LAK + Boltzmann transport with a constant relaxation time run on C15 Ni₂Sc, r²SCAN geometry (remark: the same calculation in r2SCAN missed its lab check on Hall coefficients for a constant mean free path) finished: ordinary weak-field Hall coefficient at 295 K (negative if electron-like) = 3.19 ×10⁻¹⁰ m³/C
PBEsol + Boltzmann transport with a constant mean free path run on Ca₅Pb₃ (P6₃/mcm, No. 193), r²SCAN geometry (remark: the same calculation in r2SCAN missed its lab check; so anisotropic that a polycrystal's value can lie far from the mean) finished: ordinary weak-field Hall coefficient at 295 K (negative if electron-like) (field along a) = 1.97 ×10⁻¹⁰ m³/C, ordinary weak-field Hall coefficient at 295 K (negative if electron-like) (field along c) = -31.7 ×10⁻¹⁰ m³/C, ordinary weak-field Hall coefficient at 295 K (negative if electron-like) (averaged over directions) = -9.24 ×10⁻¹⁰ m³/C
LAK + Boltzmann transport with a constant relaxation time run on Au₃In (Pmmn, No. 59), r²SCAN meta-GGA geometry, axes labelled b, c, a from longest to shortest (remark: the same calculation in r2SCAN missed its lab check on Hall coefficients for a constant mean free path; the mean Hall coefficient's sign depends on the scattering that is assumed) finished: ordinary weak-field Hall coefficient at 295 K (negative if electron-like) (field along a) = -0.715 ×10⁻¹⁰ m³/C, ordinary weak-field Hall coefficient at 295 K (negative if electron-like) (field along b) = -0.142 ×10⁻¹⁰ m³/C, ordinary weak-field Hall coefficient at 295 K (negative if electron-like) (field along c) = -0.011 ×10⁻¹⁰ m³/C, ordinary weak-field Hall coefficient at 295 K (negative if electron-like) (averaged over directions) = -0.289 ×10⁻¹⁰ m³/C
r2SCAN + Boltzmann transport with a constant relaxation time run on niccolite (AsNi), r²SCAN geometry (remark: this method missed its lab check on Hall coefficients for a constant mean free path; the lattice has imaginary phonons at 295 K in one or more functionals; the mean Hall coefficient's sign depends on the scattering that is assumed) finished: ordinary weak-field Hall coefficient at 295 K (negative if electron-like) (field along a) = 0.582 ×10⁻¹⁰ m³/C, ordinary weak-field Hall coefficient at 295 K (negative if electron-like) (field along c) = -0.550 ×10⁻¹⁰ m³/C, ordinary weak-field Hall coefficient at 295 K (negative if electron-like) (averaged over directions) = 0.204 ×10⁻¹⁰ m³/C